Computed values

## ordered Ta$_{0.5}$Nb$_{0.5}$C in P$\bar{6}$m2, phosphorus substitutional on carbon (next to 3 Nb and 3 Ta), 25% P-doped, under +1.5% (0001) epitaxial strain
DFT-PBEsol results
electronic density of states near the Fermi level (within about 0.4 eV): 0.639 states/eV per atom

## C14 Laves phase NbFe$_{2}$ in P6$_{3}$/mmc, hafnium substitutional on niobium, Hf doping level: 25%
DFT-PBEsol results
remark: doubtful
electronic density of states near the Fermi level (within about 0.4 eV): 1.286 states/eV per atom
spin polarization around the Fermi energy: -0.49 %
total spin moment per cell: 1.888 μB
maximum atom-resolved spin moment: 0.908 μB

## Zr$_{2}$CN in Pm, chlorine substitutional on carbon (site 2 of 4), Cl doping level: 12.5%
DFT (r2SCAN) results
electronic density of states near the Fermi level (within about 0.4 eV): 0.321 states/eV per atom

## W$_{4}$Mo$_{2}$Ir$_{3}$Ag$_{3}$ in Pm, neutral silver antisite on the iridium site (next to 2 Ag, 2 Ir, 4 Mo and 4 W), periodic cell with 24 atoms
vdW-DF results
electronic density of states near the Fermi level (within about 0.4 eV): 0.665 states/eV per atom

## WHf$_{3}$Se$_{8}$ in Pmm2, arsenic substitutional on selenium (site 4 of 4), 1/16 substitution
rev-vdW-DF2 results
electronic density of states near the Fermi level (within about 0.4 eV): 0.431 states/eV per atom

## Mn$_{2}$FeSSe$_{2}$ in P3m1
TPSS results
electronic density of states near the Fermi level (within about 0.4 eV): 0.619 states/eV per atom
spin polarization around the Fermi energy: 2.45 %
maximum atom-resolved spin moment: 3.955 μB

## ZrMoS$_{4}$ in P$\bar{6}$m2, phosphorus substitutional on sulfur (next to 3 Mo), 1/16 substitution
LAK results
electronic density of states near the Fermi level (within about 0.4 eV): 0.233 states/eV per atom

## ordered In$_{0.125}$Ga$_{0.375}$Al$_{0.5}$ in Pm
DFT (LDA) results
electronic density of states near the Fermi level (within about 0.4 eV): 0.382 states/eV per atom

## PtCuAl$_{4}$ in R$\bar{3}$m, tin substitutional on aluminum (10-fold site), 1/16 substitution
LAK results
electronic density of states near the Fermi level (within about 0.4 eV): 0.317 states/eV per atom

## CsCl-type MgSc, neutral magnesium antisite on the scandium site, periodic cell with 32 atoms
DFT (r2SCAN) results
electronic density of states near the Fermi level (within about 0.4 eV): 0.968 states/eV per atom

## Zr$_{3}$Cu$_{3}$PdSi$_{2}$ in P$\bar{6}$2m
WC results
electronic density of states near the Fermi level (within about 0.4 eV): 0.496 states/eV per atom

## PdSe in P$\bar{3}$m1
DFT (r2SCAN) results
electronic density of states near the Fermi level (within about 0.4 eV): 0.522 states/eV per atom

## ZrTaC2 in R-3m, W substituting for Ta, 25% W
DFT (r2SCAN) results
electronic density of states near the Fermi level (within about 0.4 eV): 0.283 states/eV per atom

## TiNbCN in R3m, neutral N interstitial, 28-atom cell
DFT-PBEsol results
electronic density of states near the Fermi level (within about 0.4 eV): 0.324 states/eV per atom

## A15 Nb$_{3}$Ga, aluminum substitutional on gallium, Al doping level: 25%
DFT (r2SCAN) results
electronic density of states near the Fermi level (within about 0.4 eV): 1.200 states/eV per atom

## ordered Sn$_{0.5}$Ge$_{0.25}$Si$_{0.25}$ in P3m1
DFT-PBEsol results
electronic density of states near the Fermi level (within about 0.4 eV): 0.153 states/eV per atom

## ordered Zr$_{0.2}$Ti$_{0.8}$N in C2/m, neutral titanium vacancy (site 1 of 2), periodic cell with 30 atoms
r2SCAN+D3(BJ) results
electronic density of states near the Fermi level (within about 0.4 eV): 0.297 states/eV per atom

## Ta2PdS6 in C2/m, neutral S vacancy (site 2 of 3), 27-atom cell
DFT (LDA) results
electronic density of states near the Fermi level (within about 0.4 eV): 0.269 states/eV per atom

## AlNbTe$_{4}$, two-dimensional crystal
DFT-PBE results
electronic density of states near the Fermi level (within about 0.4 eV): 0.419 states/eV per atom

## TiNbSi4 in Pmma
DFT-PBEsol results
electronic density of states near the Fermi level (within about 0.4 eV): 0.358 states/eV per atom

## ordered Ta$_{0.5}$Nb$_{0.5}$S$_{2}$, two-dimensional crystal
DFT-PBE results
electronic density of states near the Fermi level (within about 0.4 eV): 0.489 states/eV per atom

## MoCrC2 in P-3m1, neutral Mo-on-Cr antisite, 36-atom cell
DFT-PBEsol results
electronic density of states near the Fermi level (within about 0.4 eV): 0.443 states/eV per atom

## Sb in C2/m, at a (10$\bar{1}$0) biaxial strain of -1%
PBE+SOC results
remark: doubtful
electronic density of states near the Fermi level (within about 0.4 eV): 0.169 states/eV per atom

## WMoC2 in Pmm2, neutral C vacancy (next to 4 Mo and 2 W), 32-atom cell
DFT (r2SCAN) results
remark: doubtful
electronic density of states near the Fermi level (within about 0.4 eV): 0.235 states/eV per atom